Simulation summary

Within PBEsol, orthorhombic As1 Ca2 Na3 Sb2 Sr1 (Amm2, No. 38) is found to have a hole mass (harmonic mean over directions) of 0.247 m_e, a shear modulus (Hill average) of 25.22 GPa, a Young's modulus (Hill average) of 61.04 GPa, a highest zone-centre vibration of the computed cell of 221.8 cm⁻¹, an energy of mixing from Na3Sr3AsSb2 and Na3Ca3AsSb2 in the P-62m structure of 1.465 meV/atom and a Poisson's ratio (Hill average) of 0.210.
Within PBEsol, triclinic C2 O4 Rb1 S2 Sc1 (P-1, No. 2) is found to have a hole mass (harmonic mean over directions) of 1.462 m_e, a shear modulus (Hill average) of 13.45 GPa, a Young's modulus (Hill average) of 34.42 GPa, a highest zone-centre vibration of the computed cell of 1440 cm⁻¹, a Poisson's ratio (Hill average) of 0.280 and a longitudinal speed of sound in a polycrystal of 4.098 km/s.
Within r²SCAN, rhombohedral Hf1 S6 Sn2 (R-3, No. 148) is found to have a hole mass (harmonic mean over directions) of 0.717 m_e.
tetragonal B1 Ga1 Li2 O4 (I-4, No. 82) was studied in r²SCAN (remark: doubtful), where its hole mass (harmonic mean over directions) equals 2.476 m_e.
trigonal As2 Li2 Rb1 Sc1 (P-3m1, No. 164) was studied in PBEsol, where its hole mass (harmonic mean over directions) equals 0.416 m_e, its shear modulus (Hill average) equals 24.31 GPa, its Young's modulus (Hill average) equals 59.49 GPa, its elastic constant C11 equals 86.61 GPa and its elastic constant C12 equals 16.64 GPa.
KRbS (P63/mmc) was studied in LDA, where its hole mass (harmonic mean over directions) equals 0.613 m_e.
orthorhombic Al1 As1 Ga3 Sb3 (Pmm2, No. 25) was studied in r²SCAN, where its hole mass (harmonic mean over directions) equals 0.108 m_e.
Within r²SCAN, SrZrP2O8 (C2/m) (remark: doubtful) is found to have a hole mass (harmonic mean over directions) of 5.386 m_e.